Simulation summary

With r2SCAN, we obtain for CdCu4S8Sn2Zn (P-42m) a nearest neighbours (Cu–S) of 2.30 Å, a nearest neighbours (Zn–S) of 2.37 Å, a nearest neighbours (Sn–S) of 2.44 Å and a nearest neighbours (Cd–S) of 2.52 Å. With r2SCAN, we obtain for GeP3Pd4Sr2 (P-4m2) a resistivity times mean free path along worst axis of 21.0 ×10⁻¹⁶ Ω m². With r2SCAN, we obtain for MgNi9In2 (R-3m) a plasma frequency of 3.96 eV, a rms Fermi velocity of 3.31 ×10⁵ m/s, a resistivity times mean free path of 12.3 ×10⁻¹⁶ Ω m², a lowest plasma frequency of 2.77 eV, a highest plasma frequency of 4.44 eV and a resistivity times mean free path along best axis of 10.5 ×10⁻¹⁶ Ω m². Calculations on O9RuS3 (Cc) with r2SCAN yield a mean Bader charge (Ru) of 1.56 e, a mean Bader charge (S) of 3.37 e and a mean Bader charge (O) of -1.30 e. With r2SCAN, we obtain for AcSc(BO3)2 (R-3) a hole mass (in the ab plane) of 3.7 m_e and a hole mass (along c) of 17 m_e. With r2SCAN, we obtain for In2Mg2Sn (C2/c) a mean Bader charge (Mg) of 1.47 e, a mean Bader charge (In) of -0.66 e and a mean Bader charge (Sn) of -1.63 e. Calculations on Co2Sn3 (C2/c) with r2SCAN yield a resistivity times mean free path along worst axis of 91.9 ×10⁻¹⁶ Ω m². Calculations on BaGa2GeO6 (C2/c) with r2SCAN with spin–orbit coupling yield a valence spin splitting of 0.00 meV, a valence spin splitting coefficient α of 0.00 eV Å, a conduction spin splitting of 0.00 meV and a conduction spin splitting coefficient α of 0.00 eV Å. Calculations on Ag6Al5 (P-1) with r2SCAN yield a formation energy of 0.0 eV per atom. Calculations on Cr2O8PbRb2 (R-3m) with r2SCAN yield a field gradient Vzz (Rb) of -5.20 ×10²¹ V/m², a field gradient's asymmetry (Rb) of 0.00, a quadrupole coupling size (Rb) of 16.8 MHz, a highest NQR line (Rb) of 8.40 MHz, a field gradient Vzz (Pb) of -22.4 ×10²¹ V/m² and a field gradient's asymmetry (Pb) of 0.00. With r2SCAN, we obtain for GeLi4Pd2Tl (P-4m2) a formation energy of -0.5 eV per atom. With r2SCAN+rVV10, we obtain for K3Sc2Te6U (C2/m) an electron mass (along b) of 0.62 m_e, an electron mass (at 9° from a) of 0.64 m_e and an electron mass (at 9° from the normal to the ab plane) of 1.1 m_e.